Simulation summary

Al3Ga3Sc2N8 [Pm], neutral N vacancy defect (next to 1 Al and 3 Sc), 32-atom cell, chemical potentials of the pure elements by HSE06 hybrid DFT (remark: doubtful: it includes the strain energy of another functional's geometry) => formation energy 4.64 eV
monazite-type lanthanum arsenate [P21/c], neutral As vacancy defect, 24-atom cell, chemical potentials of the pure elements by SevenNet-0 (machine-learned potential) => formation energy 6.99 eV